Y2InAs3 (space group P-6m2) | DFT-PBEsol | density: 5.989 g/cm³ | mean distance to the nearest neighbour: 2.873 Å | lattice constant a: 4.019 Å | lattice constant c: 10.26 Å | mean distance from the In site to its 6 nearest neighbours: 2.866 Å
AlB3N2P2 (space group P3m1) | GFN1-xTB (tight binding) | volume: 10.5 Å³/atom
Sn4C3Ge (space group P3m1), +1.5% biaxial strain in the (11-20) plane, other dimensions held | DFT-r2SCAN | density of states within about 0.2 eV of the Fermi level: 0.258 states/eV per atom
TiSiO4 (space group I41md) | SevenNet-0+D3(BJ) (machine-learned potential) | elastic constant C44: 144.3 GPa
HgIn (space group R-3m) | DFT-PBEsol | density of states within about 0.2 eV of the Fermi level: 0.404 states/eV per atom | mean Fermi velocity: 13.24 10⁵ m/s
LaAlSi2O7 (space group C2) | DFT-PBEsol | density: 4.349 g/cm³ | mean distance to the nearest neighbour: 1.724 Å | lattice constant a: 6.737 Å | lattice constant b: 8.345 Å | lattice constant c: 4.592 Å | β of the conventional cell: 98.79 °
Sb (space group Fm-3m) | DFT (LDA) | density of states within about 0.2 eV of the Fermi level: 0.680 states/eV per atom | mean Fermi velocity: 14.13 10⁵ m/s
CaMgAsI (space group Pmm2) | DFT-PBEsol | mean electron mass: 0.20 m_e
Mo4Se4TeS3 (space group Cm), uniaxial [100] strain of +3%, laterally clamped | GFN1-xTB (tight binding) | theoretical band gap: 1.12 eV
CrB-type CaSi | revTPSS | density of states within about 0.2 eV of the Fermi level: 0.443 states/eV per atom | mean Fermi velocity: 3.461 10⁵ m/s
SrCaTi2O6 (space group Cmcm) | PBEsol0 | theoretical band gap: 4.12 eV
MoGaAs (space group I4mm), (110) in-plane biaxial strain of -0.8% | DFT (LDA) | volume: 14.4 Å³/atom